Computed values

| Compound | Space group | experimental value | Functional | Lattice thermal conductivity estimated with the Slack equation at 300 K [W/(m·K)] |
|---|---|---|---|---|
| monoclinic Cs₄KNiO₄ | P2₁/c, monoclinic | - | Slack's formula on r²SCAN+U's elastic constants | 0.1 |
| Mg4Zr13O30 | P-1 | - | Slack's formula on r²SCAN's elastic constants | 2.7 |
| Li2Ta2TeO9 | R3c | - | Slack's formula on r²SCAN's elastic constants | 13.4 |
| orthorhombic ScSbO₄ | Cmmm, orthorhombic | - | Slack's formula on r²SCAN's elastic constants | 23.2 |
| zinc-blende aluminum monophosphide | - | thermal conductivity = 90 W/(m K) (zincblende, 298 K) | Slack's formula on r²SCAN+rVV10's elastic constants | 37.3 |
| trigonal LiMgAlF₆ | P312, trigonal | - | Slack's formula on r²SCAN's elastic constants | 13.8 |
| rhombohedral KGeB₃ | R3̄m, rhombohedral | - | Slack's formula on r²SCAN's elastic constants | 31.4 |
| orthorhombic TiTaIrPtGe₂ | Pmm2, orthorhombic | - | Slack's formula on r²SCAN's elastic constants | 8.9 |
| orthorhombic Ba₈AgP₅ | P222₁, orthorhombic | - | Slack's formula on r²SCAN+rVV10's elastic constants | 1.2 |
| trigonal YGeAsO₆ | P312, trigonal | - | Slack's formula on r²SCAN's elastic constants | 15.3 |
| hexagonal LiCuO₂ | P6₃/m, hexagonal | - | Slack's formula on r²SCAN+U's elastic constants | 0.2 |
| triclinic yttrium tungstate | P1̄, triclinic | - | Slack's formula on r²SCAN's elastic constants | 1.3 |
| trigonal GeRe₂O₆ | P3̄1m, trigonal | - | Slack's formula on r²SCAN's elastic constants | 33.8 |
| delafossite LaCuO2 | R-3m | - | Slack's formula on r²SCAN+U's elastic constants | 2.2 |
| cubic dilithium oxide | Fm3̄m, cubic | - | Slack's formula on r²SCAN's elastic constants | 77.0 |
| hexagonal CuRhO₂ | P6₃/mmc, hexagonal | - | Slack's formula on r²SCAN+U's elastic constants | 2.4 |
| rhombohedral WB₆O₁₂ | R3̄, rhombohedral | - | Slack's formula on r²SCAN's elastic constants | 1.8 |
| monoclinic NaCaTi₂W₂Co₄GeAs₅ | Pm, monoclinic | - | Slack's formula on r²SCAN's elastic constants | 6.0 |
| monoclinic YAl₃O₆ | C2/m, monoclinic | - | Slack's formula on r²SCAN's elastic constants | 27.7 |